First-principles data

AgAuCuBi (space group P3m1) / DFT-LDA (remark: doubtful) / mean Fermi velocity: 8.805 10⁵ m/s
KAgGeF6 (space group F-43m), lattice parameters set to KAgSiF6 values / r2SCAN meta-GGA / calculated band gap: 2.51 eV
ordered Sr0.75Ca0.25Se (space group Cmmm) / PET-OMAD-S+D3(BJ) (machine-learned potential) / formation energy: -2.12 eV/atom
BaSbCl (space group Cc), under uniaxial strain of +0.5% in the [010] direction / DFT (PBEsol) (remark: without LO-TO splitting) / highest zone-center phonon frequency: 160 cm-1
LuSc3Ga2Al2O12 (space group R3), under uniaxial strain of -1.2% in the [0001] direction / SevenNet-0 (machine-learned potential) / volume: 10.6 Å³/atom
VWO5 (space group I4mm) / PET-OMAD-S (machine-learned potential) / volume: 16.4 Å³/atom
face-centered cubic Au / PET-OMat-S (machine-learned potential) / bulk modulus: 131 GPa; vs experimental value: bulk modulus = 173.2 GPa (300 K)
ordered In0.4Al0.6P0.6As0.4 (space group R3m), +1.6% biaxial strain parallel to (0001) / DFT (PBEsol) / mean electron effective mass: 0.10 m_e
ZnO (space group P6_3/mmc) / SevenNet-l3i5+D3(BJ) (machine-learned potential) / energy relative to the wurtzite structure: 270.3 meV/atom
ordered Cs3Cd0.5Zn0.5Br5 (space group I-42m), +2% biaxial strain parallel to (001) / PET-OMAD-S (machine-learned potential) / volume: 39.2 Å³/atom
GeBiSbSe4, sheet / HSE06@PBE / ionization energy: 5.83 eV
MgCoO2 (space group Pmn2_1) / DFT (PBEsol) / net magnetic moment: 0.75 μB/atom